Calculated properties

Q: What does LAK on r2SCAN geometries give for an O atom (bonded to 1 In, 1 Ga and 2 Zn; 3.30 Å from the defect) at an O vacancy (charge 0; the missing O was bonded to 1 In, 2 Ga and 1 Zn; nearest metals Ga at 1.6 Å, In at 2.1 Å, Ga at 2.2 Å, Zn at 2.5 Å and Ga at 2.9 Å) in low-density amorphous InGaZnO4 (4.75 g/cm³) (remark: such values missed their lab check; a learned potential made the glass)?
A: The ¹⁷O quadrupole coupling C_Q (eQV_zz/h) is 2.15 MHz.